Simulation summary

- monoclinic Be2Ge2AsP3 (C2): HSE06 hybrid DFT minimum vertical separation between the two lowest conduction bands near the CBM (HSE06, up to 5 eV) 0.02 eV
- orthorhombic PbGa2O4 (Ama2): HSE06 hybrid DFT minimum vertical separation between the two lowest conduction bands near the CBM (HSE06, up to 5 eV) 0.57 eV
- orthorhombic ordered Mg0.5Hg0.5Se (Pmn21): HSE06 hybrid DFT minimum vertical separation between the two lowest conduction bands near the CBM (HSE06, up to 5 eV) 2.17 eV